Li2Pd (P6/mmm) by RPBE (remark: not checked against measurements; the lattice has imaginary phonons at 295 K in one or more functionals) => total Fermi surface area, summed over both spins 23.0 Å⁻², ⟨v$_F$⟩ 8.86 ×10⁵ m/s, Fermi-level DOS per atom 0.249 states/(eV atom)
bcc tantalum by PBEsol (remark: not checked against measurements) => total Fermi surface area, summed over both spins 74.2 Å⁻², ⟨v$_F$⟩ 6.97 ×10⁵ m/s, Fermi-level DOS per atom 1.27 states/(eV atom)
tungsten aluminum boride (WAlB) (No. 63) by r2SCAN with spin–orbit coupling (remark: not checked against measurements) => total Fermi surface area, summed over both spins 11.9 Å⁻², ⟨v$_F$⟩ 5.29 ×10⁵ m/s, Fermi-level DOS per atom 0.181 states/(eV atom)
SnP (I4mm) by HSE06 (remark: not checked against measurements) => total Fermi surface area, summed over both spins 24.2 Å⁻², ⟨v$_F$⟩ 15.4 ×10⁵ m/s, Fermi-level DOS per atom 0.225 states/(eV atom)